formula  symmetry  case  functional  remark  result
near-interface N vacancy complexed with 2 H atoms for Si₃N₄ on the polar faces of GaN  -  a-Si₃N₄/GaN(0001̄) N-face, interface 2, 1.4 Å into the a-Si₃N₄  TASK  one site in one model; the passivant doesn't stay bonded at the defect; the same calculation in HSE06 missed its lab check  Fermi level position above the GaN VBM where the stable charge state changes between +3 and +1 1.20 eV
near-interface V_As plus H for Al₂O₃ on As-terminated In₀.₅Ga₀.₅As(001)  -  depth 1.1 Å in the In₀.₅Ga₀.₅As, upper As-terminated (001) face against Al₂O₃, interface 1  DFT (r2SCAN)  one site in one model; one charge is only metastable; the passivant doesn't stay bonded at the defect; its depth differs with its charge; the same calculation in HSE06 missed its lab check  Fermi level position above the In₀.₅Ga₀.₅As VBM where the stable charge state changes between +4 and +2 -0.86 eV
β-Si₃N₄(0001) with surface densities of 6.0 nm⁻² for OH and 6.0 nm⁻² for NH  -  band of the antisymmetric C-H stretch of CH3 bonded to Si (6 modes per cell) at the reacting site after the step O-H* + SiMe3(NMe2) → O-SiMe3* + HNMe2, 1.5 nm² per periodic cell  r2SCAN+rVV10  not checked against measurements; the product may have lower forms  IR intensity per cell with the field normal to the surface 16 km/mol
a-HfSiO₄  -  reaction Si-O + H2S → Si-SH + H-O of one molecule with one Si-O bond, at one 1.63 Å bond of the attacked SiO4 unit, selected for low transition-state energy, the leaving O bridging 1 Si and 1 Hf at an angle of 121°  r2SCAN+rVV10  a learned potential made the glass; other bonds change too; the highest of 2 saddles; rough, as the saddle's unstable mode wasn't resolved  zero-point energy correction to the transition-state energy relative to the free gas and the empty glass 0.12 eV
amorphous In₂O₃  -  In atom (with a share of the trapped electrons; neighbours O at 2.12, 2.14, 2.22 and 2.25 Å; nearest metal In at 3.16 Å; 2.46 Å from the defect) at interstitial H (charge -1; as a hydroxyl; nearest metals In at 2.5 Å, In at 2.7 Å, In at 2.8 Å, In at 2.9 Å and In at 2.9 Å)  DFT (r2SCAN)  such values missed their lab check, which had only other elements; a learned potential made the glass; it may ionize in a larger cell; metals trap two of the electrons, and in HSE06 such forms are almost never as stable as charge +1; includes a lasting rearrangement of the glass  ¹¹⁵In nuclear quadrupole coupling constant (C_Q) -134 MHz; EFG tensor asymmetry 0.71
clean (100) surface of MgO  -  reaction NH3 → NH2* + H* (dissociative adsorption), in-plane supercell area 1.41 nm²  ωB97M-V//r2SCAN+rVV10  r2SCAN+rVV10 missed its lab check on barriers; the products lie above the transition state; the saddle covers only part of the step; the saddle may be that of another motion  forward barrier from the beginning of the reaction path 0.03 eV; ETS relative to separated reactants -0.27 eV
cyclo[C(CH₂)CHCHCHCH]* → cyclo[C(CH)CHCHCHCH]* + H* on Rh(100)  -  -  r2SCAN+rVV10//rev-vdW-DF2  the same calculation in rev-vdW-DF2 missed its lab check  reaction barrier measured from the adsorbed reactant 0.83 eV; ETS − E(gas-phase reactant) -3.74 eV
reaction Al(EtCp)(CH3)* → Al(EtCp)* + CH3* on Al-terminated NiAl(100)  -  -  optB88-vdW//rev-vdW-DF2  the same calculation in rev-vdW-DF2 missed its lab check; an adsorbate's ring lies on the surface, and has nearly left its metal  reaction barrier measured from the adsorbed reactant 0.77 eV
α-Ga2O3  R-3c  La on Ga's site, neutral, La relaxed off the site, 1e20 defects/cm³, 300 K, relaxation-time approximation  r2SCAN + T-matrix and Boltzmann transport  this method missed its lab check; the change in the bonds probably reaches beyond the atoms calculated  vibrational frequency below which modes carry 50% of the phonon heat flux 2.3 THz; MFP below which phonons contribute 50% of the lattice thermal conductivity 61 nm
adsorbed Si₂H₆ on CoSi(100) (mixed Co/Si termination, PF₃ precoverage 4.3 nm⁻²)  -  slab cell with a surface area of 1.17 nm²  r2SCAN+rVV10//rev-vdW-DF2  the same calculation in rev-vdW-DF2 missed its lab check on clean surfaces; an adsorbed state may be short-lived; it may split as it lands; the slab's lower magnetic state isn't used  shift in adsorption energy vs. the clean surface (positive if weaker) 1.37 eV
amorphous mixed oxide of indium, gallium and zinc in the atomic proportions 2:3:1  -  H atom (neighbours Ga at 1.87 Å (which has 4 O), In at 1.95 Å (5 O); nearest O at 2.40 and 2.56 Å) at interstitial H (charge -1; as H on metal; nearest metals Ga at 1.9 Å, In at 1.9 Å, Ga at 3.0 Å, Ga at 3.2 Å and Ga at 3.3 Å)  DFT (r2SCAN)  such values missed their lab check, which had only other elements; a learned potential made the glass; usually not the lowest form at this charge; the sign means little, as η is near 1  ²H quadrupole coupling C_Q (eQV_zz/h) 0.028 MHz; EFG tensor asymmetry 1
the reaction SiHCl* → SiCl* + H* on Si/Ti-terminated C54-TiSi2(131) (axes a < b < c)  -  -  r2SCAN+rVV10//rev-vdW-DF2  not checked against measurements  reaction energy with each species adsorbed separately 0.37 eV
amorphous Ga-Zn-O with Ga:Zn = 1:5  -  O atom (bonded to 1 Ga and 3 Zn; 2.77 Å from the defect) at an O vacancy holding two H (charge +2; as one H on metal and a hydroxyl; the missing O was bonded to 2 Ga and 1 Zn; nearest metals Ga at 1.7 Å, Zn at 2.0 Å, Ga at 2.9 Å, Zn at 3.0 Å and Ga at 3.3 Å)  HSE06 on r2SCAN geometries  such values missed their lab check; a learned potential made the glass; the sign means little, as η is near 1  ¹⁷O quadrupolar coupling constant C_Q -2.19 MHz
amorphous In-Zn-O with In:Zn = 2:1  -  In atom (bonded to 5 O and 1 H; to 6 O without the defect; 2.31 Å from the defect) at an O vacancy holding two H (charge +2; as one H on metal and a hydroxyl; the missing O was bonded to 4 In; nearest metals In at 1.9 Å, In at 2.4 Å, In at 2.5 Å, In at 2.9 Å and Zn at 3.5 Å)  HSE06 on r2SCAN geometries  such values missed their lab check, which had only other elements; a learned potential made the glass  ¹¹⁵In nuclear quadrupole coupling constant (C_Q) 291 MHz
SiI₃ on Si-terminated Mo₅Si₃(110)  -  -  rev-vdW-DF2  some starts fell apart, so it may be short-lived  net adsorbate charge (Bader partitioning of the electron density) -0.50 e; adsorption-induced work function change at a coverage of one adsorbate per 1.01 nm² -0.25 eV; highest-frequency harmonic mode of the adsorbate 221 cm⁻¹
reaction Ru(C2H5)Cp(CO)2* + O* → Ru(C2H4)Cp(CO)2* + OH* on Ru(10-11)  -  -  harmonic transition-state theory on RPBE//rev-vdW-DF2  a ligand is bound by another atom than usual; an adsorbate's ring lies on the surface, and has nearly left its metal; the barrier may be far too high, as the path may not begin at the reactant's lowest pose; only an estimate, as no saddle converged; further bonds break past the saddle  log10 kb (s⁻¹ per site, unit coverages) at 300 °C -8.1
w-aluminum nitride  -  Va_Al–Si_Al center, charge +1, spin 3/2, about C1 symmetry, nucleus: Al with 4 N at 1.87 to 1.89 Å, 1.88 Å from the atom with the most spin  hybrid DFT (HSE06)  the ground state is unsure; the isotropic part lacks core polarization  smallest-magnitude principal component of A(²⁷Al) -8.74 MHz; intermediate-magnitude principal component of A(²⁷Al) -9.77 MHz; largest-magnitude principal component of A(²⁷Al) -10.0 MHz
adsorbate-free Si(100) with buckled Si-Si dimers in a p(2×2) arrangement  -  C atom (bonded to 3 H and Si; one of 3 alike) of intact adsorbed SiMe3(NMe2), adsorption density 0.85 nm⁻²  r2SCAN ΔSCF on r2SCAN+rVV10 geometries  not checked against measurements  XPS chemical shift of C 1s with respect to C bonded to 3 H and one Si in gaseous (dimethylamino)trimethylsilane 0.02 eV
amorphous Ga-Zn-O with Ga:Zn = 1:1  -  O atom (bonded to 2 Ga and 1 Zn at 1.82 to 2.18 Å), non-defective cell, melt-quench realization 3  LAK on r2SCAN geometries  such values missed their lab check; a learned potential made the glass  ¹⁷O quadrupolar coupling constant C_Q 3.64 MHz
clean W(100) surface  -  one impact of a neutral 25 eV He atom, target at 0 K, bombarded at normal incidence, line of incidence 1.45 Å from W in the surface plane and 1.35 Å from W 1.5 Å beneath it, depth zero at the highest host atom, negative on the vacuum side  r2SCAN molecular dynamics  one trajectory, not a mean  distance from the projectile to the nearest atom at 0.4 fs 3.49 angstrom; distance from the projectile to the nearest atom at 2.2 fs 2.91 angstrom; distance from the projectile to the nearest atom at 4.1 fs 2.37 angstrom; distance from the projectile to the nearest atom at 6 fs 1.89 angstrom; distance from the projectile to the nearest atom at 8 fs 1.56 angstrom; distance from the projectile to the nearest atom at 10 fs 1.51 angstrom
Si dangling bond backed by Si_2O, with added OH, in the interface region of Al₂O₃ on a Si(001) substrate  -  0.6 Å deep in Si, interface 1, top Al₂O₃/Si(001) interface  HISS  one site in one model; shallow levels aren't counted; a lower structure may be missing  charge state stable for all Fermi levels in the Si band gap 0.00 e
gaseous MeCp  -  name: methylcyclopentadienyl radical  ωB97M-V//ωB97X-D3(BJ)  spin-contaminated  H 1s character of the orbital vacated on vertical ionization 5 %
MoOCl₄* dissociation to MoOCl₃* + Cl* on Si/Mo(321) with 5.4 Si atoms/nm²  -  slab cell with a surface area of 1.11 nm²  r2SCAN+rVV10//rev-vdW-DF2  the same calculation in rev-vdW-DF2 missed its lab check on clean surfaces' barriers; it may split as it lands; further bonds break past the saddle  reaction barrier measured from the adsorbed reactant 0.15 eV
the gas-phase reaction Ca(C5Me5)2 → Ca(C5Me5) + C5Me5  -  -  a collision-limit estimate on ωB97M(2)//PBE0-D3(BJ)  not checked against measurements  upper bound on log10(k∞/s⁻¹) at 200 °C -18.9; upper bound on log10(k∞/s⁻¹) at 300 °C -12.3; upper bound on log10(k∞/s⁻¹) at 400 °C -7.6